| compound | space group | functional | absorption cross section per particle volume (C_abs/V) for a small sphere immersed in water, 400 to 700 nm [μm²/μm³] | absorption cross section per particle volume (C_abs/V) for a small sphere immersed in water, 700 to 1350 nm [μm²/μm³] |
|---|---|---|---|---|
| HfVZn4 | No. 216 | r²SCAN | 11 | 3.9 |
| ScMg2In | Cmcm | r²SCAN | 17 | 4.4 |
| La2CdIn5 | No. 139 | r²SCAN | 20 | 2.8 |
| FePtAl | No. 63 | r²SCAN | 19 | 4.8 |
| NiZn2Al | Pmmn | r²SCAN | 10 | 7.1 |
| Sr2AgAl7 | No. 99 | r²SCAN | 11 | 4.6 |
| Y6Ge2Te3S | No. 12 | r2SCAN+rVV10 | 15 | 8.5 |
| Pd5SnSb | P4/mmm | r²SCAN | 20 | 4.2 |
| Y6Pd2Au | No. 71 | r²SCAN | 24 | 5.1 |
| CoNiCuGe | No. 216 | r²SCAN | 21 | 5.1 |
| Sn3AsSCl | No. 11 | r2SCAN+rVV10 | 11 | 2.1 |
| CaAu10Sn | No. 47 | r²SCAN | 24 | 4.1 |
| Ni5IrGa6 | No. 12 | r²SCAN | 20 | 8.0 |
| ZrGa | No. 141 | r²SCAN | 16 | 6.2 |
| BaPdCuSb2 | No. 129 | r²SCAN | 17 | 12 |
| Y2Ru12Si7 | No. 174 | r²SCAN | 14 | 4.9 |
| CaAgSb2 | P4/nmm | r2SCAN+rVV10 | 30 | 4.6 |
| CoPd2Te6 | No. 162 | r2SCAN+rVV10 | 16 | 4.1 |
| Y2ScZn | No. 44 | r²SCAN | 20 | 7.1 |
| ScAgAl2 | Pnma | r²SCAN | 13 | 3.3 |
| Hf3PtAl3Si2 | No. 189 | r²SCAN | 12 | 4.9 |
| Y3RuRh2 | P4/mmm | r²SCAN | 21 | 6.5 |
| Ag3Bi3AlS8 | R-3m | r²SCAN | 5.9 | 3.8 |
| Re3N | No. 187 | r²SCAN | 8.4 | 5.1 |